MnCoIrGa in F-43m was studied in r2SCAN meta-GGA, where its avg. Bader charge (Mn) equals 0.81 e, its avg. Bader charge (Co) equals 0.04 e, its avg. Bader charge (Ir) equals -1.37 e and its avg. Bader charge (Ga) equals 0.52 e. Sc₃TiGa₄ in Pmma was studied in r2SCAN meta-GGA, where its avg. Bader charge (Sc) equals 1.34 e, its avg. Bader charge (Ti) equals 0.93 e and its avg. Bader charge (Ga) equals -1.24 e. NH₄OCN in P4/nmm was studied in r2SCAN+rVV10, where its avg. Bader charge (C) equals 2.00 e, its avg. Bader charge (H) equals 0.50 e, its avg. Bader charge (O) equals -1.28 e and its avg. Bader charge (N) equals -1.36 e. KTlMn₂Cl₆ in C2/c was studied in r2SCAN+U+rVV10, where its avg. Bader charge (K) equals 0.85 e, its avg. Bader charge (Tl) equals 0.77 e, its avg. Bader charge (Mn) equals 1.42 e and its avg. Bader charge (Cl) equals -0.74 e. Within r2SCAN meta-GGA, Li2Ti6O13 in C2/m is found to have an avg. Bader charge (Li) of 0.91 e, an avg. Bader charge (Ti) of 2.34 e and an avg. Bader charge (O) of -1.22 e. Ni₄GaB in Immm was studied in r2SCAN meta-GGA, where its avg. Bader charge (Ni) equals -0.06 e, its avg. Bader charge (Ga) equals 0.38 e and its avg. Bader charge (B) equals -0.15 e. SrCoSb2 in P21/m was studied in r2SCAN+rVV10, where its avg. Bader charge (Sr) equals 1.38 e, its avg. Bader charge (Co) equals -0.08 e and its avg. Bader charge (Sb) equals -0.65 e. Within r2SCAN meta-GGA, CaLa4Ir in P21/m is found to have an avg. Bader charge (Ca) of 0.76 e, an avg. Bader charge (La) of 0.37 e and an avg. Bader charge (Ir) of -2.25 e. Within r2SCAN meta-GGA, Mg₂HgS₃ in Fdd2 is found to have an avg. Bader charge (Mg) of 1.68 e, an avg. Bader charge (Hg) of 0.59 e and an avg. Bader charge (S) of -1.31 e. Within r2SCAN meta-GGA, Mg₃Pt₁₂Sn in P4/mmm is found to have an avg. Bader charge (Mg) of 1.66 e, an avg. Bader charge (Pt) of -0.52 e and an avg. Bader charge (Sn) of 1.24 e. Within r2SCAN meta-GGA, LaIrPdSb₂ in P4/nmm is found to have an avg. Bader charge (La) of 1.62 e, an avg. Bader charge (Ir) of -1.29 e, an avg. Bader charge (Pd) of -0.62 e and an avg. Bader charge (Sb) of 0.14 e. Within r2SCAN meta-GGA, famatinite Cu3SbS4 in I-42m is found to have an avg. Bader charge (Cu) of 0.56 e, an avg. Bader charge (Sb) of 1.43 e and an avg. Bader charge (S) of -0.78 e. Sc₂IrPt₃Sn₄ in P-4m2 was studied in r2SCAN meta-GGA, where its avg. Bader charge (Sc) equals 1.63 e, its avg. Bader charge (Ir) equals -1.08 e, its avg. Bader charge (Pt) equals -1.39 e and its avg. Bader charge (Sn) equals 0.50 e. Within r2SCAN meta-GGA, Y₂MgCo₂ in Immm is found to have an avg. Bader charge (Y) of 1.42 e, an avg. Bader charge (Mg) of 1.24 e and an avg. Bader charge (Co) of -2.04 e. YZnNpO₆ in P-31c was studied in r2SCAN meta-GGA, where its avg. Bader charge (Y) equals 2.33 e, its avg. Bader charge (Zn) equals 1.40 e, its avg. Bader charge (Np) equals 2.93 e and its avg. Bader charge (O) equals -1.11 e. Pd₇Cu₄In in P-1 was studied in r2SCAN meta-GGA, where its avg. Bader charge (Pd) equals -0.25 e, its avg. Bader charge (Cu) equals 0.23 e and its avg. Bader charge (In) equals 0.82 e.